First-principles data

transition-state theory on ωB97M-V//r²SCAN+rVV10 with a CCSD(T) cluster correction run on hydrogen-covered silicon (001)-2×1 surface with its in-plane lattice parameter changed by −1.5%, reaction PH3(g) + H* → PH2* + H2(g) (exchange with a surface group; the two bonds swap partners) at a surface Si atom, periodic surface cell, 2.29 nm² (remark: not checked against measurements) finished: log10 of the rate of crossing the barrier in s⁻¹ (from the gas at 1 Torr, per free site, 400 °C) = -14.3, log10 of the rate of crossing the barrier in s⁻¹ (from the gas at 1 Torr, per free site, 600 °C) = -10.3, log10 of the rate of crossing the barrier in s⁻¹ (from the gas at 1 Torr, per free site, 800 °C) = -7.7, log10 of the rate of crossing the barrier in s⁻¹ (from the gas at 1 Torr, per free site, 1000 °C) = -6.0, log10 of the rate constant of crossing the barrier in s⁻¹ (from the adsorbed state, 400 °C) = -6.5
transition-state theory on rev-vdW-DF2//r²SCAN+rVV10 run on 2×1-reconstructed Ge(001), otherwise Cl-terminated, reaction Si2H6(g) → SiH3* + SiH3* (dissociative adsorption) at the two atoms of one dimer (bare Ge and bare Ge), periodic surface cell, 2.56 nm² (remark: r2SCAN+rVV10 missed its lab check on barriers; the saddle may be that of another motion) finished: log10 of the rate of crossing the barrier in s⁻¹ (from the gas at 1 Torr, per free site, 300 °C) = 4.1, log10 of the rate of crossing the barrier in s⁻¹ (from the gas at 1 Torr, per free site, 400 °C) = 3.7, log10 of the rate of crossing the barrier in s⁻¹ (from the gas at 1 Torr, per free site, 500 °C) = 3.5, log10 of the rate constant of crossing the barrier in s⁻¹ (from the adsorbed state, 300 °C) = 8.5, log10 of the rate constant of crossing the barrier in s⁻¹ (from the adsorbed state, 400 °C) = 9.2, log10 of the rate constant of crossing the barrier in s⁻¹ (from the adsorbed state, 500 °C) = 9.7
transition-state theory on r²SCAN+rVV10 run on alpha-cristobalite SiO₂ (101) surface, single silanol coverage 4.9 /nm², reaction O-Ru(C5H5)* + H2O → O-Ru(OH)* + CpH (co-reactant's ligand exchange; following O-H* + RuCp2 → O-Ru(C5H5)* + CpH; the grafted Ru is bonded to one O and one OH of the surface), periodic surface cell, 1.63 nm² (remark: this method missed its lab check on barriers; a lower path may exist; a spin crossing wasn't calculated; the products lie above the transition state) finished: log10 of the rate of crossing the barrier in s⁻¹ (from the gas at 1 Torr, per free site, 200 °C) = -1.4, log10 of the rate of crossing the barrier in s⁻¹ (from the gas at 1 Torr, per free site, 300 °C) = -1.0, log10 of the rate of crossing the barrier in s⁻¹ (from the gas at 1 Torr, per free site, 400 °C) = -0.7, log10 of the rate constant of crossing the barrier in s⁻¹ (from the adsorbed state, 100 °C) = -3.4, log10 of the rate constant of crossing the barrier in s⁻¹ (from the adsorbed state, 200 °C) = -0.2, log10 of the rate constant of crossing the barrier in s⁻¹ (from the adsorbed state, 300 °C) = 1.9
transition-state theory on ωB97M-V//r²SCAN+rVV10 with a CCSD(T) cluster correction run on otherwise H-covered 4H-SiC(000-1) with bilayer steps, reaction H(g) + CH3* → CH2* + H2(g) (abstraction by a radical) at a surface Si atom at a step's edge, a neighbouring Si bears H, 2.62 nm² cell (remark: r2SCAN+rVV10 missed its lab check on barriers; a barrierless path may exist) finished: log10 of the rate of crossing the barrier in s⁻¹ (from the gas at 1 Torr, per free site, 1100 °C) = 4.1, log10 of the rate of crossing the barrier in s⁻¹ (from the gas at 1 Torr, per free site, 1350 °C) = 4.3, log10 of the rate of crossing the barrier in s⁻¹ (from the gas at 1 Torr, per free site, 1600 °C) = 4.5